Computed values

We ran r²SCAN on BaSrSn (Pnma, No. 62) and found that its electron effective mass mn* (density of states) is 0.28 m₀, its CB effective density of states at room temperature is 3.7e+18 cm^-3, its E_CB2 − E_CB1 is 0.59 eV, its mh* is 0.28 m₀, its DOS effective mass m*_DOS (holes) is 0.53 m₀ and its effective density of states at the valence band edge at room temperature is 9.6e+18 cm^-3.

When CaFeAuP (P4/nmm, No. 129) is calculated with r²SCAN, the average net Bader charge per Ca atom is 1.44 e, the average net Bader charge per Fe atom is 0.43 e, the average net Bader charge per Au atom is -0.55 e and the average net Bader charge per P atom is -1.32 e.